Calculated properties

PBEsol gives B3PAsSb [No. 156] an electron effective mass of 0.31 m_0.

SG4 gives SnSrF6 [No. 148] an electron effective mass of 0.77 m_0.

HSE06 gives Al2In5Sb7 [No. 119] an electron effective mass of 0.04 m_0.

HSE06 predicts that Rb2SrOsO6 [Fm-3m] has an electron effective mass of 0.84 m_0.

r2SCAN predicts that ZnBa2O2ClBr [No. 107] has an electron effective mass of 0.39 m_0.

r2SCAN gives Zn5MgSe6 [No. 156] an electron effective mass of 0.14 m_0.

PBEsol predicts that InGaAl2P3Sb [Cm] has an electron effective mass of 0.25 m_0.

PBEsol gives Na2ZnSiSe4 [I-4] an electron effective mass of 0.21 m_0.

LDA predicts that B5Bi2As2Sb [R3m] has an electron effective mass of 0.30 m_0.

SOGGA11 gives In3Al4P7 [R3m] an electron effective mass of 0.31 m_0.

r2SCAN predicts that ordered K0.5Na0.5MgAs [No. 99] has an electron effective mass of 0.17 m_0.

PBEsol gives IrCuSiS4 [No. 74] an electron effective mass of 0.41 m_0.

r2SCAN gives IrRbS2 [No. 166] an electron effective mass of 0.39 m_0.

PBEsol+D3 gives SnCsCl2Br [No. 8] an electron effective mass of 0.16 m_0.

LDA predicts that BiCsS2 [No. 160] has an electron effective mass of 0.21 m_0.

BEEF-vdW predicts that CaAg2SiSSe3 [No. 8] has an electron effective mass of 0.20 m_0.